DFT results

When a Ta atom occupying a Sc lattice site (Ta(Sc)) in Heusler SnPd2Sc (Fm-3m, #225) (site fraction 1/8) is calculated with r²SCAN, the substitutional energy is 2.22 eV. When the (001) surface of TaNbGe (Pnma) (4.2 Å film) is calculated with HSE06 (remark: doubtful: it includes the strain energy of another functional's geometry), the surface energy per unit area is 2.39 J/m^2. When a Co atom occupying an Os lattice site (Co(Os)) in Os2GdSi2 (I4/mmm, #139) (site fraction 1/10) is calculated with MACE-MPA-0 (machine-learned potential), the substitutional energy is -0.11 eV. We ran r2SCAN+D3(BJ) on GaIr2LaGe(100) (P4/nmm, #129) (8.4 Å thick film) and found that its DOS near EF (about ±0.2 eV) is 0.528 states/eV per atom. We ran r2SCAN+SOC on a neutral Mo-on-Nb antisite defect (Mo(Nb)) (next to 6 Nb and 2 W) in MoW3Nb3Ta (R3m, #160) (32-atom cell, chemical potentials of the pure elements) and found that its E_f is -0.29 eV. When ZnNiAs(001) (P4/nmm, #129) (22.1 Å thick film) is calculated with HSE06 (remark: doubtful: it includes the strain energy of another functional's geometry), the surface energy per unit area is 1.00 J/m^2. We ran HSE12 on a (100) film of CuBiO3 (about 10 Å thick (on the ordered crystal's own axes), with As for the outermost Bi) and found that its calculated bandgap energy is 0.18 eV. When Pd8Fe2Cr (C2/m, #12) is calculated with r²SCAN (remark: not the ground state), the cell length a is 13.79 angstrom, the cell length b is 3.934 angstrom, the lattice constant c is 6.153 angstrom, the ρ is 10.53 g/cc, the mean nearest-neighbour distance is 2.631 angstrom and the angle between the a and c axes of the conventional cell is 106.5 degrees. We ran HSE06 on Ni3Ge4 (C2/m, #12) (remark: doubtful: it includes the strain energy of another functional's geometry) and found that its E_form is -0.25 eV per atom. We ran DD-r2SCANH on Sr2SeI2 (C2/m, #12) and found that its calculated bandgap energy is 4.84 eV. When Cu6PdPt5(001) (P2/m, #10) (13.0 Å thick film) is calculated with vdW-DF2, the calculated bandgap energy is 0.00 eV. We ran optB88-vdW on WScN3(010) (P21/m, #11) (6.9 Å thick film) and found that its ionization energy is 4.48 eV. We ran PBEsol on a Te atom occupying a Sb lattice site (Te(Sb)) (next to 1 Al and 3 In) in Al5InP4Sb2 (P3m1, #156) (site fraction 1/6) and found that its substitutional energy is -0.16 eV. When a Zr atom occupying a Mg lattice site (Zr(Mg)) in ilmenite-type magnesium metasilicate (site fraction 1/8) is calculated with r²SCAN, the net spin magnetization integrated over the cell is 2 μB. We ran HSE12 on AuPd4Sc5(101) (P4/mmm, #123) (12.8 Å thick film) (remark: doubtful: it includes the strain energy of another functional's geometry) and found that its surface energy per unit area is 1.61 J/m^2. When a Ru atom occupying a Fe lattice site (Ru(Fe)) (3-fold site) in BiSnFe2O6 (R3, #146) (site fraction 1/8) is calculated with BEEF-vdW (remark: not the ground state; doubtful: it includes the strain energy of another functional's geometry), the substitutional energy is 1.27 eV.